Pt substituting for Ni in NiGa5 in I4/mcm (1 in 4) was studied in PBEsol, where its substitution energy E_sub equals -0.66 eV.
Within HSE06, a thin (100)-oriented layer of AlAu6Pd2 (about 14 Å thick, orientation given in the ordered crystal's axes, with silver in place of the outermost gold) is found to have a density of states within about 0.2 eV of the Fermi energy of 0.267 states/eV per atom.
In experiments on V2Cu3O8 (phase not stated), the band gap is 2.0 eV (indirect). V2Cu3O8 in P21/c, no. 14 was studied in HSE06 (remark: not the ground state; doubtful), where its calculated largest gap near E_F equals 2.583 eV.
the (11-20) GaSiO3 surface in P-31m, no. 162 (9.4 Å thick layer) was studied in HSE06, where its average nearest-neighbor distance ⟨d_NN⟩ equals 1.756 Å, its slab thickness between the outermost nuclei equals 8.755 Å and its minimum interatomic distance equals 1.626 Å.